1. Ag3VTe4 (No. 215), -1% biaxial strain parallel to (110): HSE06 hybrid DFT calculated electronic band gap 1.33 eV
2. Y3LiCu2 (No. 123), in the Y3PdCu2 lattice: r2SCAN meta-GGA ρph(300 K) in the ab plane 22.87 micro-ohm cm, phonon contribution to the c-axis resistivity at 300 K 37.32 micro-ohm cm, EPC constant λ 0.411, electronic mean free path ℓ at 300 K 5.297 nm
3. Eu2FeH6 (No. 225), +0.5% biaxial strain parallel to (001): HSE06 hybrid DFT maximum local spin moment 6.881 Bohr magnetons, strain-induced change in total energy 0.231 meV/atom, mean in-plane stress (negative in compression) 0.685 GPa
4. FeAu5 (No. 65): PBEsol+DMFT highest long-lived on-site d-electron moment in the paramagnetic (PM) phase 2.833 Bohr magnetons, highest instantaneous on-site magnetic moment of the d electrons 2.901 Bohr magnetons